First-principles data

At the DFT-r2SCAN level, shear displacement of 1/2[1-10] across the (111) slip plane in hafnium carbide [Fm-3m, cubic] shows a slip vector length of 3.282 Å.